DFT results

URbTeSe (R3m, no. 160) was studied in r2SCAN+rVV10, where its magnetic moment per atom equals 0.8 Bohr magnetons per atom.
Within r2SCAN+U, SrMn2O4 (Pbcm) is found to have a magnetic moment per atom of 0.0 Bohr magnetons per atom.
Within r²SCAN, CoFe₂ (Cmmm, no. 65) is found to have a magnetic moment per atom of 2.4 Bohr magnetons per atom.
Within r2SCAN+rVV10, Hg₂AgRb₃Cl₉ (P3̄m1, no. 164) is found to have a magnetic moment per atom of 0.0 Bohr magnetons per atom.
Within r²SCAN, La2Rh3PtAs4 (P-4m2) is found to have a magnetic moment per atom of 0.0 Bohr magnetons per atom.
Al₅GaTi₆ (P2/m, no. 10) was studied in r²SCAN, where its magnetic moment per atom equals 0.0 Bohr magnetons per atom.
PdFe₄Zr (F4̄3m, no. 216) was studied in r²SCAN, where its magnetic moment per atom equals 1.6 Bohr magnetons per atom.
Within r2SCAN+rVV10, SnNp₃Rb₃S₈ (R3̄m, no. 166) is found to have a magnetic moment per atom of 0.0 Bohr magnetons per atom.
InFe₂Hf₃ (P4/mmm, no. 123) was studied in r²SCAN, where its magnetic moment per atom equals 0.3 Bohr magnetons per atom.
Within r²SCAN, NpLi₂K₂S₄ (C2/m, no. 12) is found to have a magnetic moment per atom of 0.3 Bohr magnetons per atom.
Within r²SCAN, NpScMg₂N₄ (P2/m, no. 10) is found to have a magnetic moment per atom of 0.2 Bohr magnetons per atom.
Al₂Pd₅Ta (I4/mmm, no. 139) was studied in r²SCAN, where its magnetic moment per atom equals 0.0 Bohr magnetons per atom.
FeAg₃O₄ (I4̄2m, no. 121) was studied in r2SCAN+U, where its magnetic moment per atom equals 0.4 Bohr magnetons per atom.
EuGa2Se4 (Cccm) was studied in r2SCAN+rVV10, where its magnetic moment per atom equals 0.0 Bohr magnetons per atom.
Within r²SCAN, AlPd₄Mg₃Y₁₆ (R3m, no. 160) is found to have a magnetic moment per atom of 0.0 Bohr magnetons per atom.
Within r2SCAN+U, Mo₁₂Zn₁₁CuO₄₈ (P1, no. 1) is found to have a magnetic moment per atom of 0.0 Bohr magnetons per atom.